Calculated properties

Cu1 F3 Fr1 (No. 60) by r2SCAN => density 5.95 g/cm³, energy above competing phases 5 meV/atom
cesium monoxide (No. 14) by r2SCAN+rVV10 => calculated band gap 1.61 eV; vs observed: Cs2O (R-3m): band gap = 2.0 eV (approximate)